DFT results

With GGA-PBEsol, we obtain for Si solute at the Σ13 (320)/[001] symmetrical tilt grain boundary of fcc Cu (area per solute atom of 0.69 nm²) (remark: only its sign in r2SCAN was checked against measurements) a Rice-Wang change in cleavage work per impurity atom (negative when embrittling), impurity at its minimum-energy site on either cleaved surface of -0.07 eV.
With BEEF-vdW on rev-vdW-DF2 geometries, we obtain for an ordered monolayer of the thiol C2H6S (R-SH → RS* + ½ H2, R = ethyl) on bare Ni(111) (3.85 molecules per nm², 1 per cell) (remark: not checked against measurements; uncertain by about 0.2 μB) an adsorption-induced change in the spin magnetic moment of the ferromagnetic slab of -0.4 μB per molecule.
With r²SCAN, we obtain for the Ge_Al–C_N complex in wurtzite AlN in No. 186 (defect charge of 0) (remark: such values missed their lab check) an initial-state N 1s BE shift vs. the perfect crystal (avg. of 3 atoms, 2.4 Å from defect center) of 0.66 eV, a N 1s XPS binding energy shift from the pristine host (initial-state approximation, one atom 3.0 Å away from the defect center) of -0.08 eV, an initial-state N 1s BE shift vs. the perfect crystal (avg. of 2 atoms, 3.3 Å from defect center) of -0.11 eV and a N 1s XPS binding energy shift from the pristine host (initial-state approximation, one atom 3.7 Å away from the defect center) of -0.16 eV.
With RPBE, we obtain for In on Ru's site next to a vacancy of Ru in hcp Ru in P63/mmc (in the lowest form on its migration path) (remark: a rival form or path lies close; the same calculation in PBEsol missed its lab check) an algebraically smallest eigenvalue of P_ij, the elastic dipole tensor (positive if the crystal expands) of 2.4 eV, an intermediate eigenvalue of the elastic dipole tensor (positive for lattice expansion) of 2.4 eV and a highest principal component of the elastic dipole tensor, P_max (positive for expansion of the host) of 8.0 eV.
With r²SCAN with semicore states, we obtain for an O atom (bonded to 1 In, 1 Ga and 2 Zn at 1.87 to 2.48 Å) in underdense amorphous InGaZnO4 of density 5.53 g/cm³ (quenched, defect-free, sample ID 2) (remark: such values missed their lab check; a learned potential made the glass) a ¹⁷O quadrupole coupling constant (C_Q) of 3.31 MHz.
Calculations on gaseous CoF(NH2) (name: amidofluorocobalt) with B2GP-PLYP-D3(BJ)//ωB97X-D3(BJ) (remark: not checked against measurements; spin-contaminated) yield an E(neutral) − E(anion) with both at the neutral equilibrium geometry of 1.08 eV, an electron affinity (adiabatic) of 1.19 eV and a VDE of the anion of 1.32 eV.
With scalar-relativistic r²SCAN, we obtain for an isolated Li⁰–Mg⁰ atom pair (most stable electronic state found) an E_HOMO at R = 0.25 Å of -5.71 eV, an E_HOMO at R = 0.3 Å of -5.67 eV, an E_HOMO at R = 0.35 Å of -5.50 eV, an E_HOMO at R = 0.4 Å of -4.49 eV, an E_HOMO at R = 0.45 Å of -3.87 eV and an E_HOMO at R = 0.5 Å of -3.64 eV.
Calculations on a C atom (bonded to 3 H and C; one of 4 alike) of intact adsorbed Hf(NEtMe)4 on hydroxylated (-111) surface of monoclinic HfO2 with 2.3 terminal and 2.3 bridging OH groups per nm² (0.76 nm⁻² coverage) with HSE06 ΔSCF on r²SCAN+rVV10 geometries (remark: not checked against measurements) yield a BE(C 1s) − BE(C 1s of C bonded to 3 H and one C in Hf(NEtMe)4 gas) of -0.49 eV.
With a mean-field microkinetic model on optB88-vdW//rev-vdW-DF2 (worse than guessing on published processes), we obtain for Ir thermal ALD on the Ir(111) surface with Ir(acac)3 as the precursor and NH3 as the co-reactant (doses: 10 Pa for 2 s then 100 Pa for 10 s, with 5 s purges, acac: acetylacetonate) (remark: this model missed its lab check; the model has no sink for the precursor's carbon, so any that stays limits growth; self-limited growth) a net growth per cycle (GPC) of Ir at 400 °C of 0.60 atoms/nm².
With RPBE//rev-vdW-DF2, we obtain for the reaction CH2N* → CH2* + N* on Si-terminated Mo3Si(110) an activation energy (E_a) relative to the adsorbed reactant state of 1.50 eV.
With r²SCAN with half a core hole, we obtain for an O atom (neighbours Ga at 1.85 Å (which has 4 O), Zn at 1.90 Å (4 O), Zn at 1.97 Å (5 O)) in a-InGaZnO (In:Ga:Zn = 1:2:1) (defect-free, melt-quenched sample 3, broadened by 1 eV, energy scale aligned to the experimental peak of ZnO) (remark: such values missed their lab check; a learned potential made the glass) an O K-edge absorption onset at a cross section of 0.25 Mb of 532.11 eV, a spectral centroid E_c of the oxygen K-edge absorption in the range 528 to 548 eV of 538.88 eV, an E_peak (O K-edge XAS, peak 1 of 2) of 534.9 eV and a photon energy of O K-edge absorption peak 2 of 2 of 539.9 eV.
With HSE06 on r²SCAN geometries, we obtain for an O atom (bonded to 2 In and 1 Ga at 1.87 to 2.10 Å) in a-InGaZnO (In:Ga:Zn = 2:1:1) (quenched, defect-free, sample ID 6) (remark: such values missed their lab check; a learned potential made the glass) a ¹⁷O quadrupole coupling constant (C_Q) of 5.01 MHz.
With ωB97X-D3(BJ), we obtain for the bimolecular gas-phase abstraction step H + AlCl3 → AlCl2 + HCl a ΔS‡(298 K, 1 bar) relative to separated reactants on the doublet surface of -80.2 J/(mol K) and a change in zero-point energy on going from the free reactants to the doublet transition state of 10.1 kJ/mol.
With rev-vdW-DF2, we obtain for an acetylacetonate (acac) adlayer on Al/Ir-terminated IrAl(110) (1.79 nm² cell, acac: acetylacetonate) a Φ(θ = 3.9 nm⁻²) of 3.33 eV, a layer-averaged Bader charge of the adsorbates at a surface density of 3.9 nm⁻² of -1.11 e, a Φ(θ = 4.5 nm⁻²) of 3.49 eV and a layer-averaged Bader charge of the adsorbates at a surface density of 4.5 nm⁻² of -1.03 e.
With r²SCAN, we obtain for the Cu_Pb defect in lead zirconium titanium oxide (Pb2ZrTiO6) in No. 160 (3a site, CN = 9 (O), d_avg = 2.77 Å) a Cu–O nearest-neighbour bond length for charge +1 of 1.84 Å, an off-center distance of the Cu dopant, charge state +1 of 1.49 Å, a Cu–O nearest-neighbour bond length for charge 0 of 1.96 Å, an off-center distance of the Cu dopant, charge state 0 of 1.44 Å, a Cu–O nearest-neighbour bond length for charge -1 of 1.92 Å and an off-center distance of the Cu dopant, charge state -1 of 1.41 Å.
With LAK, we obtain for La3Cu4P4O2 in I4/mmm (r2SCAN structure) an average carrier speed at the Fermi level of 4.80 ×10⁵ m/s.
With PBE0-D3(BJ)/SMD//B3LYP-D4, we obtain for the aqueous cleavage of the Ge-O bond of Ge(OH)3-OGe(OH)3 (a cluster model of GeO2) by F⁻ (3 further explicit waters, etchant at 1 mol/L, associative path) (remark: this method missed its lab check) an effective activation Gibbs energy at 25 °C (maximum rise above the lowest preceding minimum, reactants included) of 53.5 kJ/mol and a base-10 logarithm of the per-bond Eyring rate in s⁻¹ at 25 °C and an etchant concentration of 1 mol L⁻¹ of 3.4.
With ωB97M-V/SMD//B3LYP-D4 with no outer waters, we obtain for [Fe(NH3)2(H2O)4]3+ (solvent: water) (sextet state, octahedral geometry) a Wiberg bond index between Fe and coordinated ammonia of 0.32, a WBI_min(Fe–OH2) of 0.22 and a maximum Fe–OH₂ Wiberg bond index of 0.25.
Calculations on aqueous Si–F bond cleavage in SiH3-F by H2O with the assistance of HF (1 M etchant, 3 more waters treated explicitly, associative channel) with r²SCAN-D4/SMD//B3LYP-D4 (remark: this method missed its lab check) yield a Gibbs free energy of the reactant complex relative to the separated reactants at 25 °C of 25.9 kJ/mol, a ΔG of the adduct intermediate with respect to the separate reactants at 25 °C of 22.6 kJ/mol, a Gibbs free energy of TS2 (Si–F bond cleavage with 5 H transfers) relative to the separated reactants at 25 °C of 56.5 kJ/mol and a relative Gibbs energy of the post-reaction complex (25 °C, separated reactants as zero) of 35.0 kJ/mol.
Calculations on the reaction O-H* + Hf(MeCp)2Me(OMe) → O-Hf(MeCp)2Me* + MeOH (first ligand exchange) on α-cristobalite SiO2(101) with 4.9 single silanols per nm² (1.63 nm² cell) with r²SCAN+rVV10 yield a d(H–O) at the TS (bond formed) of 1.27 Å, a d(Hf–O) at the TS (bond formed) of 2.38 Å, a R(O-H) in the transition-state geometry, bond broken of 1.14 Å, a R(Hf-O) in the transition-state geometry, bond broken of 2.22 Å and a lower bound on the size of the imaginary frequency along the reaction coordinate at the TS of 371 cm⁻¹.
Calculations on the junction formed by Os2Al3-type Ru2Al3(110) on bcc Mo(110) (bottom layer named first, 13:3 surface-cell coincidence, residual strain ≤ 2.3%, close-packed rows at 1° to those of the preceding crystal) with r²SCAN (remark: an idealized interface) yield a net Bader charge of the lower Mo normalized to interface area of -0.3 e/nm² and a Bader-partitioned net charge per unit area of the upper Ru2Al3 of 0.3 e/nm².
With DD-r²SCAN, we obtain for Nb on Ge's site in diamond-cubic Ge in Fd-3m (net spin 1 μB at charge 0 and 2 μB at charge -1) a (0/-1) charge transition level above the VBM of 0.08 eV and a (0/-1) charge transition level below the CBM of 0.62 eV.
Calculations on a Ti atom (bonded to 1 H at 1.98 Å and 5 N at 2.02 to 2.17 Å; bonded to the added H; in the electrode's outer plane) at H on O's site (1.8 Å into the amorphous Al2O3 from the electrode's outer plane) in a stack of a-Al2O3 between two TiN(001) contacts (5.2 extra O/nm²) with LAK ΔSCF on r²SCAN geometries (remark: atoms' shifts narrowly missed their lab check; one small model of the interface; the stack has a lower, rebuilt form) yield a Ti 2p chemical shift relative to the same atom in the absence of the defect of -0.50 eV.
Calculations on a pair of fluorine and oxygen interstitials in intermetallic CuAl2 in No. 140 (θ-phase supercell with 96 sites, d(F–O) = 2.94 Å, no host neighbors in common, F–Al CN = 2, O–Al CN = 4) with r²SCAN (remark: not checked against measurements) yield an E_b (positive if bound) of 0.326 eV.
With rev-vdW-DF2, we obtain for SiCl2CH3* → SiClCH3* + Cl* on the Si-terminated C54-TiSi2(111) surface a breaking Si-Cl bond distance at the TS of 2.92 Å, a ν‡ (magnitude of the imaginary frequency, fixed slab) of 28 cm⁻¹, a net adsorbate charge at the transition state from Bader analysis of -0.73 e and a ZPE correction to E_a,fwd of -0.02 eV.
With HSE, we obtain for the Fe_i defect in zinc-blende SiGe in No. 216 (an ordered alloy, charge 0, spin 1, about Td symmetry, nucleus: Ge with 4 Si at 2.40 Å, 4.8 Å from the atom with the most spin, mean of 4 alike) a ∫(ρ↑ − ρ↓) dV over the atom's Voronoi cell of 0.000 electrons, a s-orbital spin population in the atom's PAW sphere of -0.002 electrons and a site-projected net spin of p character (PAW sphere) of 0.002 electrons.
With GGA-PBEsol, we obtain for Sr5Ti4O13 (Ruddlesden-Popper) ((001) film at -1% biaxial strain, space group Ccce, the ideal Ruddlesden-Popper cell's axes a ≤ b, single domain at 0 K and fixed strain) (remark: the same calculation in r2SCAN+rVV10 missed its lab check) a lowest principal static dielectric constant of 61.9, a middle eigenvalue of the static dielectric tensor of 200 and a static relative permittivity ε_r (maximum principal value) of 215.
With transition-state theory on rev-vdW-DF2//r²SCAN+rVV10, we obtain for 2,2,6,6-tetramethyl-3,5-heptanedione (enol) adsorbed on clean W(110) surface (supercell area of 1.48 nm²) (remark: this method missed its lab check on desorption) an activation energy for molecular desorption from the Arrhenius equation at 250 °C of 2.75 eV, a log10 of the molecular desorption rate constant in s⁻¹ at 150 °C of -12.2, a log10 of the molecular desorption rate constant in s⁻¹ at 250 °C of -5.9, a log10 of the molecular desorption rate constant in s⁻¹ at 350 °C of -1.7 and a log10 of the molecular desorption rate constant in s⁻¹ at 450 °C of 1.4.
Calculations on the Ga_P defect in zinc-blende InP in No. 216 (N↑ − N↓ equivalent to 3 μB at q = +1 and 2 μB at q = 0) with r²SCAN (remark: the same atoms are lower as another defect; the spin is unsure; from an extrapolated curve; such barriers missed their lab check, and real ones can be far lower) yield an electron capture barrier E_b (classical, CCD, initial charge state q = +1) of 0.25 eV.
With PBE0-D3(BJ)//ωB97X-D3(BJ), we obtain for the gas-phase EI fragmentation pathway SiOI + e⁻ → SiI + O⁺ + 2e⁻ (remark: not checked against measurements) a thermochemical threshold E_th(0 K) of 19.34 eV.
Calculations on Ge (Fd-3m) with Sb on 3.12% of the Ge sites (1.4×10²¹ cm⁻³) (periodic array of neutral dopants, at the undoped r2SCAN lattice, site symmetry -43m) with r²SCAN (remark: not checked against measurements) yield a mean bond distance between the antimony atom and its first neighbours of 2.631 Å, a displacement of the Sb atom from its ideal lattice site of 0.00 Å and an average distance from the original host atom to its nearest neighbors before substitution of 2.458 Å.
With PBEsol ΔSCF on r²SCAN+rVV10 geometries, we obtain for a Br atom (bonded to Hf; accepting 2 H bonds from O; one of 4 alike) of intact adsorbed HfBr4 on hydroxylated α-Al2O3(0001), with 15.3 bridging OH per nm² (coverage 0.73 per nm²) (remark: its lab check passed, but had no case like this) an E_B(Br 3d5/2) (adsorbate-free surface E_vac = 0, calibrated to one experimental line) of 72.49 eV.